Si(111) with a single hydrogen atom chemisorbed on each first-layer silicon atom, etch step (*Si)SiF3 + HCl(g) → *SiH + SiClF3(g) (HCl breaking the last Si-Si back bond), 1.15 nm² cell
functional: transition-state theory on RPBE//r2SCAN+rVV10
remark: r2SCAN+rVV10 missed its lab check on barriers
log₁₀ of the barrier-crossing rate (s⁻¹ per free site) from the gas phase at 25 °C and 1 Torr: -30.0
log₁₀ of the barrier-crossing rate (s⁻¹ per free site) from the gas phase at 250 °C and 1 Torr: -16.1
log₁₀ of the barrier-crossing rate (s⁻¹ per free site) from the gas phase at 600 °C and 1 Torr: -8.6

a-SiO$_2$ surface, OH coverage 4.1 nm⁻², reaction O-H* + SiHCl3 → O-SiHCl2* + HCl (first ligand exchange), 1.45 nm² cell
functional: transition-state theory on rev-vdW-DF2//r2SCAN+rVV10
remark: r2SCAN+rVV10 missed its lab check on barriers; one patch of a glass that a learned potential made
log10 r (r in s⁻¹ per free site), from the gas phase at 1 Torr and 100 °C: -5.4
log10 r (r in s⁻¹ per free site), from the gas phase at 1 Torr and 200 °C: -4.2
log10 r (r in s⁻¹ per free site), from the gas phase at 1 Torr and 300 °C: -3.4
log10 r (r in s⁻¹ per free site), from the gas phase at 1 Torr and 400 °C: -2.8
log10 of the rate coefficient in s⁻¹ for crossing the barrier out of the adsorbed state at 100 °C: -1.2
log10 of the rate coefficient in s⁻¹ for crossing the barrier out of the adsorbed state at 200 °C: 1.5

clean Si0.5Ge0.5(001)-2×1, strained to the lattice of Si (−2.0%), reaction SiH4(g) → SiH3* + H* (dissociative adsorption) at the two atoms of one dimer (bare Si and bare Si), 2.36 nm² cell
functional: transition-state theory on RPBE//r2SCAN+rVV10
remark: r2SCAN+rVV10 missed its lab check on barriers; one random arrangement of the alloy
log10 r (r in s⁻¹ per free site), from the gas phase at 1 Torr and 400 °C: -0.8
log10 r (r in s⁻¹ per free site), from the gas phase at 1 Torr and 600 °C: 0.1
log10 r (r in s⁻¹ per free site), from the gas phase at 1 Torr and 800 °C: 0.7
log10 r (r in s⁻¹ per free site), from the gas phase at 1 Torr and 1000 °C: 1.2